Simulation summary

[HSE06] YInIr2O7 (space group Imma): N(E) within ~0.4 eV of EF = 0.142 states/eV per atom, mixing energy relative to Y2Ir2O7 and In2Ir2O7 in the Fd-3m structure = -29.98 meV/atom
[r²SCAN+SOC] Rb3As2 (space group C2/c), Ca substituting for Rb (10-fold site), 1 in 18: N(E) within ~0.4 eV of EF = 0.734 states/eV per atom
[PET-MAD-S 1.6 (machine-learned potential)] Ag2In (space group P-6m2), neutral Ag vacancy (site 3 of 4), 48-atom cell, Ag-rich: formation energy E_f = 1.00 eV
[PBEsol] TaNbW6 (space group Imm2), (010)-oriented surface, 4.5 Å thick: calculated bandgap energy = 0.00 eV
[r2SCAN] Mn2Ge (space group Fmmm): net magnetic moment μ = 2.31 μ_B/atom
[MS0] K2MnH6 (space group Fm-3m), (110)-oriented surface, 11.4 Å thick: EA = 2.76 eV
[BLYP] SrIn5 (space group P6/mmm): N(E) within ~0.2 eV of EF = 0.486 states/eV per atom
[BLYP] CsO4Br (space group I4_1/amd), (001)-oriented surface, 11.1 Å thick: EA = 3.32 eV
[r²SCAN+rVV10] Rb2PbTe2 (space group Ibam): calculated largest energy gap near the Fermi level = 1.718 eV, calculated gap between the highest occupied and lowest unoccupied levels = 1.718 eV
[r2SCAN] PdNiSi2 (space group P21/m): V/N = 13.4 A^3/atom
[WC] Li2PtH6 (space group Fm-3m), (111) surface, 7.6 Å film (remark: doubtful: it includes the strain energy of another functional's geometry): surface energy γ = 0.22 J/m2
[r²SCAN+rVV10] H2MnP2O7 (space group C2/c), Ge substituting for P, 1 in 8 (remark: doubtful: it includes the strain energy of another functional's geometry): ΔE_sub = 2.63 eV
[PBEsol] Hf2AuN (space group P6_3/mmc), point defect Ag_Au, 1 out of 8: ΔE_sub = 0.89 eV
[HSE06] Mn5Si3-type Y5Si3, point defect Au_Si, 1 out of 12 (remark: doubtful: it includes the strain energy of another functional's geometry): ΔE_sub = 0.78 eV
[r2SCAN] BaCaAs2 (space group P-6m2) (remark: doubtful: the gap is so narrow that the bands may be inverted): average electron effective mass = 0.23 m_0
[MS-PBEl] LaYAgCu (space group F-43m), (110) surface, 10.2 Å film: N(E) within ~0.2 eV of EF = 0.937 states/eV per atom